abstraction reaction Ga(CH$_3$)$_3$ + F → Ga(CH$_2$)(CH$_3$)$_2$ + HF in the gas phase by ωB97X-D3(BJ) -> reaction entropy at 298 K and 1 bar 22.2 J/(mol K), zero-point contribution to the reaction enthalpy -8.6 kJ/mol
V_O + H near the interface of o-Hf$_{0.5}$Zr$_{0.5}$O$_2$(100) on amorphous SiO$_2$, 3.0 Å from interface 1, on the orthorhombic Hf$_{0.5}$Zr$_{0.5}$O$_2$ side by TASK (remark: one site in one model; a metastable level in HSE06; the passivant doesn't stay bonded at the defect; a nearby site is lower; a lower state of another sort isn't counted; the same calculation in HSE06 missed its lab check) -> transition level above valence band of orthorhombic Hf0.5Zr0.5O2 (+2/+1) 0.38 eV
reactant complex (RC) for the abstraction MoCl$_4$(g) + SiCl$_3$(g) → MoCl$_3$(g) + SiCl$_4$(g), total spin 3/2 by r2SCAN-D4//ωB97X-D3(BJ) (remark: not checked against measurements) -> enthalpy at 298 K relative to the separated reactants -39.5 kJ/mol
CH$_2$CO/Rh(100) by optB88-vdW//rev-vdW-DF2 (remark: the same calculation in rev-vdW-DF2 missed its lab check) -> adsorption energy (negative if bound) -2.20 eV, formation energy (against CH4(g), H2O(g) and H2(g)) 1.58 eV
the gas-phase dissociation GaMe2(iPr-amd) → GaMe2 + iPr-amd, iPr-amd: N,N'-diisopropylacetamidinato by ωB97M-V//ωB97X-D3(BJ) (remark: not checked against measurements) -> bond dissociation energy at 0 K 4.28 eV
free-standing single layer of 1T-SnSe$_2$ with one Sn atom missing by r2SCAN+rVV10 (remark: the same atoms are lower as another defect; such values missed their lab check) -> transition level above valence band (+2/0) 0.19 eV, transition level below conduction band (+2/0) 0.91 eV, transition level relative to the vacuum level (+2/0) -6.14 eV
α-cristobalite SiO2(101) with 4.9 single silanols per nm², O atom (in C2CoNO3; bonded to N; accepting an H bond from O) of the adsorbed product of the step Co(CO)3(NO) → Co(CO)2(NO)* + CO, coverage 0.61 per nm² by PBEsol ΔSCF on r2SCAN+rVV10 geometries (remark: not checked against measurements; the product may have lower forms) -> core-level O 1s binding-energy shift (relative to O bonded to N in gaseous Co(CO)3(NO)) -1.25 eV
the reaction MoH2Cp2* + H* → MoHCp2* + H2* on Mo(110) precovered with 4.6 H per nm², 1.75 nm² cell by rev-vdW-DF2 (remark: this method missed its lab check on clean surfaces' barriers; the clean surface was searched harder than the layer; only an estimate, as no saddle converged; the clean surface's cell may differ in width; the clean surface's value is doubtful) -> energy of the transition state less that on the clean surface, both relative to the gas -0.55 eV
monoclinic hafnium dioxide, N-Ca pair (N$_{O}$–Ca$_{Hf}$), charge -2, spin 1/2, on the O site with 4 Hf at a mean 2.20 Å, about C1 symmetry, nucleus: O with 3 Hf at 2.04 to 2.17 Å, 2.77 Å from the atom with the most spin by HSE06 -> principal ¹⁷O hyperfine value (smallest in size) -3.80 MHz, principal ¹⁷O hyperfine value (middle in size) -3.96 MHz, principal ¹⁷O hyperfine value (largest in size) -20.6 MHz, core-polarization part of the isotropic ¹⁷O hyperfine coupling 4.43 MHz
the gas-phase abstraction Rh(EtCp)(chd) + OH → Rh(cyclo[C(CHCH3)CHCHCHCH])(chd) + H2O, chd: 1,3-cyclohexadiene by transition-state theory with Eckart tunneling on PBE0-D3(BJ)//ωB97X-D3(BJ) (remark: not checked against measurements; a lower saddle may exist; overstated, as the saddle lies below the reactants) -> log10 of the rate constant in cm³ molecule⁻¹ s⁻¹ (100 °C, high-pressure limit) -10.7, log10 of the rate constant in cm³ molecule⁻¹ s⁻¹ (200 °C, high-pressure limit) -11.1, log10 of the rate constant in cm³ molecule⁻¹ s⁻¹ (300 °C, high-pressure limit) -11.4, log10 of the rate constant in cm³ molecule⁻¹ s⁻¹ (400 °C, high-pressure limit) -11.6
GeSe glass, reaction Ge-Se + HCl → Ge-Cl + H-Se of one molecule with one Ge-Se bond, local geometry of one site selected for a low transition state: Ge–Se 2.55 Å, Ge–Se–Ge 107°, 2 Se nearest neighbours at the attacked Ge, 2 Ge at the leaving Se by rev-vdW-DF2 on r2SCAN+rVV10 geometries (remark: not checked against measurements; a learned potential made the glass) -> energy of the molecule beside the bond before it reacts (relative to the free gas and the empty glass) 0.03 eV
Mo on Cu sites at the (211) twin boundary in θ-CuAl$_2$, solute swapped for a Cu atom 0.9 Å from the plane of the boundary, one per 0.74 nm² of boundary area by r2SCAN (remark: not checked against measurements) -> segregation energy from a substitutional site in bulk CuAl2 (negative if bound) -0.54 eV
Ge (Fd-3m), interstitial Ti at the Lomer edge dislocation, Burgers vector 1/2⟨110⟩, line along ⟨110⟩, glide plane (001), core structure: 5/7 ring, one defect per 16.1 Å of line by r2SCAN (remark: this method missed its lab check in Si; may be much too strong, as the cell's other dislocations add to the shear; the clean dislocation would itself be charged; the crystal between the cell's cores is strongly sheared) -> binding energy to the dislocation (positive if they attract, Fermi level 12% of the way up the gap, charge +1 at the core and +2 in the bulk) 0.73 eV
Cu occupying Ni sites at the coincidence-lattice interface of NiAl(110) against Si-terminated SiC(111) of the 3C polytype, solute at an Ni site, 0.9 Å from the interface plane, 1.16 nm² of interface per solute atom, matching 10:14 surface unit cells, rotated 10.9°, SiC at 1.4% and -0.6% strain by r2SCAN (remark: not checked against measurements; an idealized interface, with no sites tried inside the SiC) -> segregation energy from a substitutional site in bulk NiAl (negative if bound) -0.23 eV
baddeleyite (zirconium oxide), Ge-C pair (Ge$_{Zr}$–C$_{O}$), charge +1, spin 1/2, on the O site with 4 Zr at a mean 2.21 Å, about C1 symmetry, nucleus: Zr with 7 O at 2.01 to 2.43 Å, 3.39 Å from the atom with the most spin by r2SCAN on HSE06 geometries (remark: this charge is never the stable one) -> quadrupole coupling eQVzz/h of ⁹¹Zr -39.0 MHz, net spin on the atom (in its Voronoi cell) 0.008 electrons
hydroxylated SnO$_2$(110) surface of rutile carrying 4.7 terminal plus 4.7 bridging OH per nm², C atom (in C2H3O2; bonded to 3 H and C) of the adsorbed product of the step OH* + AcOH → OAc* + H2O, adsorbed at a surface density of 0.78 × 10¹⁴ per cm² by HSE06 ΔSCF on r2SCAN+rVV10 geometries (remark: not checked against measurements; the product may have lower forms) -> core-level C 1s binding-energy shift (relative to C bonded to 3 H and C in gaseous AcOH) -1.30 eV